PBEsol predicts that Al3O2SSc9 (P-3m1) (in the Y9Al3SO2 lattice) has a density of states within about 0.4 eV of the Fermi energy of 0.960 states/eV per atom.

optB88-vdW gives Ge4Pd (P3_121) (remark: doubtful: the average over energy may be far from the value at the Fermi level itself, and can even change the other way) a density of states within about 0.4 eV of the Fermi energy of 0.341 states/eV per atom.

SOGGA predicts that As2Ni8P (C2/m) (+0.8% biaxial strain parallel to (001)) has a density of states within about 0.4 eV of the Fermi energy of 0.579 states/eV per atom.

PBEsol gives Nb5CrMn6 (Immm) a density of states within about 0.4 eV of the Fermi energy of 0.850 states/eV per atom.

BEEF-vdW predicts that Mo2W2PdPt7 (Pmm2) (+0.75% biaxial strain in the (001) plane) has a density of states within about 0.4 eV of the Fermi energy of 0.588 states/eV per atom.

r²SCAN+SOC gives AgAu3Bi2In3 (C222_1) a density of states within about 0.4 eV of the Fermi energy of 0.341 states/eV per atom.

r²SCAN predicts that Cd2S3Sn4Te3 (P3m1) (in the Sn4Ge2S3Te3 lattice) has a density of states within about 0.4 eV of the Fermi energy of 0.116 states/eV per atom.

optPBE-vdW predicts that CoIrPt4Al8 (C2/m) (-2.4% biaxial strain in the (010) plane) has a density of states within about 0.4 eV of the Fermi energy of 0.192 states/eV per atom.

HSEsol gives Ru6Al5Si (Cmmm) a density of states within about 0.4 eV of the Fermi energy of 0.525 states/eV per atom.

HISS gives CCdCr2 (Cm) (uud state) a density of states within about 0.4 eV of the Fermi energy of 0.182 states/eV per atom and a spin polarization P close to the Fermi level of 30.76 %.

PBEsol+SOC gives TaMnSe5 (P21/m) (spins ferromagnetic) a density of states within about 0.4 eV of the Fermi energy of 0.367 states/eV per atom, a maximum local spin moment of 3.453 Bohr magnetons and a max. abs. orbital moment on a single atom of 0.027 Bohr magnetons.

PBEsol predicts that SrCd2YTe4 (P2/m) (remark: doubtful: the average over energy may be far from the value at the Fermi level itself, and can even change the other way) has a density of states within about 0.4 eV of the Fermi energy of 0.390 states/eV per atom.

PBEsol+SOC predicts that Se10Sn3V2 (P-3m1) (at p = 8 GPa) has a density of states within about 0.4 eV of the Fermi energy of 0.398 states/eV per atom, a maximum local spin moment of 1.302 Bohr magnetons and a max. abs. orbital moment on a single atom of 0.024 Bohr magnetons.

LDA gives B4Mo3V (Cmc2_1) (ordered Cmc21 structure with 40% unlike-atom pairs) a density of states within about 0.4 eV of the Fermi energy of 0.528 states/eV per atom.

rSCAN gives Pd5Si2 (C2/c) (at p = 8 GPa) a density of states within about 0.4 eV of the Fermi energy of 0.298 states/eV per atom.

LDA gives ClISe8Ta2 (P1) (in the Ta2Te8ICl lattice) a density of states within about 0.4 eV of the Fermi energy of 0.519 states/eV per atom.